According to r²SCAN+rVV10, a NbBaO2N(112) slab (P4/mmm) has a surface energy of 1.26 J/m².

According to r2SCAN, Cu2GeO3 (Cc) has a theoretical least direct gap of 0.47 eV and a theoretical band gap with spin-orbit coupling of 0.32 eV.

According to r²SCAN+rVV10, MgCa2Sb2 (Pnma) has a bulk modulus of 36 GPa.

At the r²SCAN+rVV10 level, Sn3Dy10Sb3 (P-62m) shows a share of the equilibrium shape on {0001} of 4.2 %.

According to HSE06, AgCuInGaTe4 (I-4) has a theoretical least direct gap of 1.11 eV and a theoretical band gap with spin-orbit coupling of 0.87 eV.

At the HSE06 level, Ge32PoSe31 (Pm-3m) shows a theoretical band gap of 0.15 eV.

At the HSE06 level, Sr3P2 (R-3) shows a formation energy of -1.15 eV per atom. Experiment gives Sr3P2 (phase not stated) a formation enthalpy of -152 kcal/mol, or -1.32 eV/atom (298 K).

According to r2SCAN, MgCs3F5 (P4/mmm) has a volume of 20.4 Å³ per atom.

According to the study of adsorption in HSE06+D4 (starting from r²SCAN's structures), a G-La2Si2O7(10-2) slab (P21/c) has an adsorption energy of OH by HSE06+D4 of 2.25 eV.

At the r²SCAN+rVV10 level, In4SrLi (Immm) shows a formation energy of -0.42 eV per atom.

According to r²SCAN+rVV10, an In32AsP31(211) slab (P-43m) has a surface energy of 1.07 J/m².

At the r2SCAN level, Ni4VNb4P4 (I4/m) shows an adsorption energy of O by r2SCAN of -2.46 eV, an adsorption energy of C by r2SCAN of 1.56 eV and an adsorption energy of C less that of O by r2SCAN of 4.03 eV.

According to r2SCAN, a BeZnGe2N4(010) slab (Pc) (remark: on (010), next to Ge and N) has an energy of H2's fragments side by side in r2SCAN of -2.29 eV.

At the r²SCAN+U, scaled to measurement level, ordered Mg0.75Zn0.25O (Pm-3m) shows an energy of Mn²⁺'s emission from r2SCAN+U of 1.75 eV.

At the r²SCAN+rVV10 level, Mg2HgCdSe4 (Pmn21) shows a bulk modulus of 52 GPa.

At the r2SCAN level, ReSi7O16 (P1) (remark: the magnetic order is undecided) shows a magnetic moment of 0.04 μB per atom.